With r2SCAN+rVV10//rev-vdW-DF2, we obtain for the CH3F/Mo(110) adsorption system (remark: the same calculation in rev-vdW-DF2 missed its lab check on binding energies) a harmonic Gibbs free energy of adsorption at 10 Pa and 200 °C of 0.59 eV, a harmonic Gibbs free energy of adsorption at 10 Pa and 300 °C of 0.79 eV and a harmonic Gibbs free energy of adsorption at 10 Pa and 400 °C of 0.99 eV.
Calculations on dissociation of adsorbed SiF3I into adsorbed SiF2I and an adsorbed F atom on Si-terminated IrSi(011) (axes b < a < c) with optB88-vdW//rev-vdW-DF2 (remark: the same calculation in rev-vdW-DF2 missed its lab check; the path may rise further; only an estimate, as no saddle converged; further bonds break past the saddle) yield a forward barrier E_a,fwd, referenced to the adsorbed reactant of 0.57 eV and a transition-state energy relative to the gas-phase reactant of 0.06 eV.
Calculations on a surface Si atom (bonded to 4 N; 3.4 Å below the surface's top heavy atom) of amorphous Si2N2O with 1.7 NH2, 3.4 OH and 3.4 NH per nm² with r2SCAN ΔSCF on r2SCAN+rVV10 geometries (remark: its lab check passed, but had no case like this; one small patch, and a learned potential made the glass; the surface is metastable, as it has a lower form) yield a Si 2p3/2 BE (vs. E_vac, one-point calibration to experiment) of 106.84 eV, a ΔE_B(Si 2p3/2) relative to the substrate line of 0.18 eV, an initial-state part of BE(Si 2p3/2) − BE(substrate Si 2p3/2) of 0.39 eV and a screening component of the substrate-referenced silicon 2p3/2 binding-energy shift of -0.21 eV.
With DFT-PBEsol, we obtain for wurtzite AlN with Sr on 4.17% of the cation sites and Sn on 4.17% of the cation sites (stress-free, one quasi-random Al44Sr2Sn2N48 cell) (remark: the same calculation in r2SCAN+rVV10 missed its lab check) an electromechanical coupling coefficient k_t² of 7.5 %.
With r2SCAN+rVV10, we obtain for a single Br atom adsorbed on a suspended 2H-WS2 monolayer a thermodynamically stable charge state with the Fermi level at mid-gap of 0.00 e.
With r2SCAN ΔSCF on r2SCAN+rVV10 geometries, we obtain for a C atom (in CH3O; bonded to 3 H and O) of reacted MeOH (split into CH3O (on Ga) and H (on O)) on amorphous InGaZnO4 surface with OH at an areal density of 6.9 nm⁻² (areal coverage of 0.86 per square nanometer) (remark: its lab check passed, but had no case like this; one small patch, and a learned potential made the glass; the surface is metastable, as it has a lower form; other products may be lower) a binding energy E_b of the carbon 1s level with respect to the vacuum level of the surface without adsorbates (calibrated to one measured line) of 291.02 eV.
Calculations on the cleavage of the Si–N bond in the silicon nitride model cluster Si(NHSiH3)2(OH)-NHSiH3 by aqueous HF2⁻ in the presence of NH4⁺ (with 3 extra water molecules treated explicitly, 1 mol L⁻¹ preassembled etchant, via an associative pathway) with PBE0-D3(BJ)/SMD//B3LYP-D4 (remark: this method missed its lab check) yield a G_rel of the reactant complex (RC) at 25 °C, with the infinitely separated reactants set to zero of 29.5 kJ/mol, a free energy of the Si–F bond-forming transition state TS1 relative to the isolated reactants at 25 °C of 59.4 kJ/mol, a Gibbs free energy change for forming the intermediate adduct from the separated reactants at 25 °C of 7.7 kJ/mol, a G_rel(TS2) at 25 °C (Si–N bond rupture, isolated reactants = 0) of 17.4 kJ/mol and a ΔG(separated reactants → product complex) at 25 °C of -24.2 kJ/mol.
With DD-r2SCAN, we obtain for a substitutional vanadium impurity at the silicon site in zinc-blende SiGe (F-43m) (ordered alloy, lowest-energy configuration for each charge state) (remark: not checked against measurements) a trace of the relaxation volume tensor for q = -1, E_F at the VBM of 6.7 Å3, a ΔV_rel (q = -1, E_F = E_C) of 9.4 Å3, a rate of change of the formation energy with equibiaxial tensile strain in (001), charge -1, Fermi level at the top of the valence band of -47 meV/% and a strain derivative of the defect formation energy under uniaxial tension along [110], charge state -1, Fermi level at the VBM of -23 meV/%.
With rev-vdW-DF2, we obtain for *CH3NH2 → *CH3NH + *H over Ru(10-11) (remark: this method missed its lab check) a forward barrier E_a,fwd, referenced to the adsorbed reactant of 0.87 eV and a transition-state energy relative to the gas-phase reactant of -0.56 eV.
With CCSD(T)//ωB97X-D3(BJ), we obtain for the gas-phase ion-pair formation e⁻ + styrene → C8H7⁺ (SMILES [CH]=Cc1ccccc1) (rearranged) + H⁻ + e⁻ (remark: not checked against measurements) a thermochemical threshold at 0 K of 10.44 eV.
With DFT-r2SCAN, we obtain for the Σ19 (331)[1-10] symmetric tilt grain boundary in rock-salt MgO (remark: not checked against measurements) a Griffith work of fracture to the crystal's plain, relaxed surfaces of 4.85 J/m² and a single-crystal cleavage work parallel to the boundary planes of 7.13 J/m².
Calculations on polar orthorhombic (Pca21) Hf0.5Zr0.5O2 with Lu on 12.5% of the cation sites and compensating vacancies on 3.12% of the O sites (stress-free, one quasi-random Hf14Zr14Lu4O62 cell) with r2SCAN+rVV10 yield an average Born effective charge of Lu of 3.87 e, an average Born effective charge of Hf of 5.16 e, an average Born effective charge of Zr of 5.28 e and an average Born effective charge of O of -2.61 e.
Calculations on dissociative electron ionization of gaseous Ir(O2CH) to rearranged O2CH⁺ + Ir + 2e⁻ with CCSD(T)//ωB97X-D3(BJ) (remark: not checked against measurements; a ground state's spin is unsure) yield a thermochemical threshold at 0 K of 10.72 eV.
Calculations on SrGaGe (P63/mmc) (relaxed using the r2SCAN functional) with r2SCAN + SOC yield a Fermi velocity averaged over the Fermi surface of 4.99 ×10⁵ m/s.
With r2SCAN ΔSCF on r2SCAN+rVV10 geometries, we obtain for a C atom (bonded to 4 C) of intact adsorbed tBuCOOH on amorphous Al2O3 surface with OH at an areal density of 7.2 nm⁻² (areal coverage of 0.90 per square nanometer) (remark: one small patch, and a learned potential made the glass; the surface is metastable, as it has a lower form) a binding energy E_b of the carbon 1s level with respect to the vacuum level of the surface without adsorbates (calibrated to one measured line) of 291.30 eV.
Calculations on substitutional lanthanum (LaSi) in diamond cubic silicon (Fd-3m) with DFT-HSE06 yield a r_min(La–Si), charge state q = +1 of 2.79 Å, an off-center distance of the La dopant, charge state +1 of 1.12 Å, a r_min(La–Si), charge state q = 0 of 2.89 Å, an off-center distance of the La dopant, charge state 0 of 1.13 Å, a r_min(La–Si), charge state q = -1 of 2.82 Å and an off-center distance of the La dopant, charge state -1 of 1.15 Å.